Crystal, Symmetry, Case, Method, Remark, Specific surface energy [J m⁻²]
Fe₄GeAs₃, Pm, (210) face, r²SCAN, -, 1.1
Al₂Te₂Se, Imm2, (141) face, r2SCAN+rVV10, may be polar, 0.6
alpha-hafnium, -, (101̄0) face, r2SCAN+rVV10, -, 2.3
Hf₅Ga₃, P6₃/mcm, (213̄1) face, r²SCAN, -, 2.1
Ca₁₆Ge₁₅SiN₃₂, I4̄, (301) face, r²SCAN, may be polar, 1.8
Ag2HgGeSeS3, Pc, (110) surface, r²SCAN, -, 0.2
Ru₂MoAl, Fm3̄m, (211) face, r²SCAN, -, 2.4
Cu4BiP10, R3m, (10-11) surface, r²SCAN, -, 0.6
AgC6F5, Cmcm, (100) surface, r2SCAN+rVV10, -, 0.1
Li₁₃Ni₉O₂₂, P1̄, (011̄) face, r²SCAN, -, 1.2
InAl₂As₃, Cc, (010) face, r2SCAN+rVV10, -, 0.8
Ta₄NiAl, P4/mcc, "(210) face, non-spin-polarized", r²SCAN, -, 2.9
Ca₂Ni₃Ge₂, Pmma, "(101) face, non-spin-polarized", r²SCAN, -, 1.3
Ba4HfTi3O12, I4mm, (310) surface, r2SCAN+rVV10, -, 1.4
CaIrGa3, Pm-3m, (221) surface, r²SCAN, -, 1.2
Gd₃Ta₁₂SbO₃₆, Cm, (010) face, r²SCAN, -, 1.1
Sc₆IrAg₅, Cmmm, (041) face, r²SCAN, -, 1.3
SrRh₃P₂, C2/m, (100) face, GGA-PBEsol, -, 1.4
Zr₃BiO, Cmcm, (130) face, r²SCAN, -, 0.8
Y3HfN4, Cmmm, (201) surface, r²SCAN, -, 1.2
Au6Hg5, P63/mcm, (10-12) surface, r²SCAN, perhaps lowered by a distortion, 0.7
Bi₆O₈S, C2/m, (310) face, r²SCAN, perhaps lowered by a distortion, 0.1
AlS, P63/mmc, (0001) surface, r2SCAN+rVV10, -, 0.1
Fe₄Ni₅, I4/mmm, (301) face, r²SCAN, -, 2.2
Li₂SrSnO₄, I4̄2m, (001) face, r²SCAN, may be polar, 1.8
MgGeTeO6, P-31c, (0001) surface, r2SCAN+rVV10, may be polar, 2.5
Y₂In, Pnma, (112) face, r²SCAN, -, 1.1
Cd₂Sn₂SbAs₃, C2, (100) face, r2SCAN+rVV10, -, 0.7
Cs3HTe2, P21/c, (101) surface, r2SCAN+rVV10, -, 0.2
V₃N₂, R3̄c, (011̄2) face, r²SCAN, -, 2.3
1T-titanium diselenide, -, (0001) face, r2SCAN+rVV10, -, 0.2
Pd₇B₃, P6₃mc, (101̄1) face, GGA-PBEsol, -, 1.9